| Crystal | System | Method | Effective CN of As | Mean bond length around As [Å] |
|---|---|---|---|---|
| wurtzite Al0.67Sc0.33N with 4.17% of the anions replaced by As | stress-free, one quasi-random Al32Sc16N46As2 cell | r²SCAN+rVV10 | 4.7 | 2.427 |
| wurtzite Al0.75Sc0.25N with 8.33% of the anions replaced by As | stress-free, one quasi-random Al36Sc12N44As4 cell | r²SCAN+rVV10 | 4.3 | 2.426 |